| formula | case | theory | remark | segregation energy relative to the most stable bulk Cu site (negative = bound) [eV] |
|---|---|---|---|---|
| O interstitial at the asymmetric Σ75 (3 $\bar{4}$ 0)/(2 $\bar{1}$1 10) grain boundary in fcc Cu (misorientation 52.2°) | MLFF-screened site, rank 2 out of 96 counting from the most stable, areal solute concentration 1.04 atoms/nm² | RPBE | not checked against measurements | -0.98 |